First-principles data

Y3Rh2Ga3 [Cmcm] was studied in r²SCAN, where its average volume of yttrium atoms by Bader partitioning equals 16.5 Å3, its average volume of rhodium atoms by Bader partitioning equals 24.6 Å3 and its average volume of gallium atoms by Bader partitioning equals 21.5 Å3.
Zn2MnBr6 [Ibam] was studied in r²SCAN+U+rVV10, where its average volume of zinc atoms by Bader partitioning equals 13.6 Å3, its average volume of manganese atoms by Bader partitioning equals 14.7 Å3 and its average volume of bromine atoms by Bader partitioning equals 38.5 Å3.
AlGa2Pd8 [Immm] was studied in r²SCAN, where its average volume of palladium atoms by Bader partitioning equals 16.8 Å3, its average volume of gallium atoms by Bader partitioning equals 11.3 Å3 and its average volume of aluminum atoms by Bader partitioning equals 6.8 Å3.
Ru2CoNb [P4/mmm] was studied in r²SCAN, where its average volume of niobium atoms by Bader partitioning equals 12.0 Å3, its average volume of cobalt atoms by Bader partitioning equals 11.7 Å3 and its average volume of ruthenium atoms by Bader partitioning equals 15.7 Å3.
Within r²SCAN, Heusler GaNbRu2 [Fm-3m] is found to have an average volume of ruthenium atoms by Bader partitioning of 17.1 Å3, an average volume of niobium atoms by Bader partitioning of 12.2 Å3 and an average volume of gallium atoms by Bader partitioning of 11.9 Å3.
In3Nb2Y4C3 [C2/c] was studied in r²SCAN, where its average volume of yttrium atoms by Bader partitioning equals 15.6 Å3, its average volume of niobium atoms by Bader partitioning equals 16.4 Å3, its average volume of indium atoms by Bader partitioning equals 31.3 Å3 and its average volume of carbon atoms by Bader partitioning equals 16.3 Å3.
Within r²SCAN, Sn4CuIr3Sr2 [P-4m2] is found to have an average volume of strontium atoms by Bader partitioning of 18.8 Å3, an average volume of iridium atoms by Bader partitioning of 27.7 Å3, an average volume of copper atoms by Bader partitioning of 17.2 Å3 and an average volume of tin atoms by Bader partitioning of 21.6 Å3.
Within r²SCAN, MgGd2O2Se2 [P42/nmc] is found to have an average volume of gadolinium atoms by Bader partitioning of 15.8 Å3, an average volume of magnesium atoms by Bader partitioning of 6.7 Å3, an average volume of oxygen atoms by Bader partitioning of 12.5 Å3 and an average volume of selenium atoms by Bader partitioning of 38.1 Å3.
Within r²SCAN, Ga6Co5Fe [Immm] is found to have an average volume of iron atoms by Bader partitioning of 11.7 Å3, an average volume of cobalt atoms by Bader partitioning of 12.0 Å3 and an average volume of gallium atoms by Bader partitioning of 11.6 Å3.
Ti5SiSb2 [I4/mcm] was studied in r²SCAN, where its average volume of titanium atoms by Bader partitioning equals 12.3 Å3, its average volume of silicon atoms by Bader partitioning equals 20.2 Å3 and its average volume of antimony atoms by Bader partitioning equals 28.3 Å3.
Co11Pr3B4 [P6/mmm] was studied in r²SCAN, where its average volume of praseodymium atoms by Bader partitioning equals 17.5 Å3, its average volume of cobalt atoms by Bader partitioning equals 12.3 Å3 and its average volume of boron atoms by Bader partitioning equals 8.6 Å3.
SnGa2Pd [P21/m] was studied in r²SCAN, where its average volume of palladium atoms by Bader partitioning equals 19.5 Å3, its average volume of gallium atoms by Bader partitioning equals 16.7 Å3 and its average volume of tin atoms by Bader partitioning equals 21.6 Å3.
tavorite-type LiMgSO4F was studied in r²SCAN, where its average volume of lithium atoms by Bader partitioning equals 3.3 Å3, its average volume of magnesium atoms by Bader partitioning equals 4.6 Å3, its average volume of sulfur atoms by Bader partitioning equals 3.3 Å3, its average volume of oxygen atoms by Bader partitioning equals 15.4 Å3 and its average volume of fluorine atoms by Bader partitioning equals 14.6 Å3.
HgP15 [P-1] was studied in r²SCAN+rVV10, where its average volume of mercury atoms by Bader partitioning equals 27.6 Å3 and its average volume of phosphorus atoms by Bader partitioning equals 20.5 Å3.
In2PtSr [Cmcm] was studied in r²SCAN, where its average volume of strontium atoms by Bader partitioning equals 19.5 Å3, its average volume of platinum atoms by Bader partitioning equals 28.1 Å3 and its average volume of indium atoms by Bader partitioning equals 25.4 Å3.
YAgAl2 [Cmcm] was studied in r²SCAN, where its average volume of yttrium atoms by Bader partitioning equals 16.4 Å3, its average volume of silver atoms by Bader partitioning equals 27.2 Å3 and its average volume of aluminum atoms by Bader partitioning equals 17.6 Å3.
Within r²SCAN, Al4AuSr [Cmcm] is found to have an average volume of strontium atoms by Bader partitioning of 18.0 Å3, an average volume of gold atoms by Bader partitioning of 36.0 Å3 and an average volume of aluminum atoms by Bader partitioning of 16.9 Å3.
Ce2SiO4Te [Pbcm] was studied in r²SCAN+U, where its average volume of cerium atoms by Bader partitioning equals 18.4 Å3, its average volume of silicon atoms by Bader partitioning equals 2.8 Å3, its average volume of oxygen atoms by Bader partitioning equals 13.8 Å3 and its average volume of tellurium atoms by Bader partitioning equals 37.2 Å3.
Mg [R-3m] was studied in r²SCAN, where its average volume of magnesium atoms by Bader partitioning equals 19.9 Å3.
Within r²SCAN+rVV10, CrBiSe3 [P21/m] is found to have an average volume of bismuth atoms by Bader partitioning of 23.9 Å3, an average volume of chromium atoms by Bader partitioning of 11.3 Å3 and an average volume of selenium atoms by Bader partitioning of 29.9 Å3.
Within r²SCAN, BiAgCaF6 [P42nm] is found to have an average volume of silver atoms by Bader partitioning of 21.1 Å3, an average volume of calcium atoms by Bader partitioning of 12.1 Å3, an average volume of bismuth atoms by Bader partitioning of 18.1 Å3 and an average volume of fluorine atoms by Bader partitioning of 17.4 Å3.
C14H8Cl2N2O [P-1] was studied in r²SCAN+rVV10, where its average volume of carbon atoms by Bader partitioning equals 9.8 Å3, its average volume of hydrogen atoms by Bader partitioning equals 6.1 Å3, its average volume of oxygen atoms by Bader partitioning equals 13.1 Å3, its average volume of nitrogen atoms by Bader partitioning equals 15.0 Å3 and its average volume of chlorine atoms by Bader partitioning equals 29.0 Å3.
Within r²SCAN+rVV10, CaBaNa2Cl6 [R3] is found to have an average volume of sodium atoms by Bader partitioning of 9.0 Å3, an average volume of barium atoms by Bader partitioning of 28.0 Å3, an average volume of calcium atoms by Bader partitioning of 13.6 Å3 and an average volume of chlorine atoms by Bader partitioning of 35.6 Å3.
Within r²SCAN, Ag2Mg3Sc2 [C2/m] is found to have an average volume of scandium atoms by Bader partitioning of 14.4 Å3, an average volume of magnesium atoms by Bader partitioning of 15.7 Å3 and an average volume of silver atoms by Bader partitioning of 37.5 Å3.